HfZr2O6 in Pbca, #61 by DFT-r2SCAN → bulk modulus 214 GPa
Ca3CdO4 in C2/m, #12 by DFT-HSE06 → calculated band gap 4.27 eV
MgB3O3(OH)5·5H2O in P-1, #2 by DFT-HSE06 → calculated band gap 7.10 eV
Zr3N4 in P63/m, #176 by DFT-r2SCAN → calculated band gap 2.51 eV; vs experiment: Zr3N4 (phase not stated): band gap 2.2 eV (approximate value)